First-principles data

| compound | space group | case | theory | magnetic moment of Co (at the transition state) [μB] |
|---|---|---|---|---|
| Al3Sc intermetallic | Pm-3m, no. 221 | Co diffusion by exchange with a vacancy, on Al's site, paired with a vacancy of Al | PBEsol on r²SCAN geometries | 0.11 |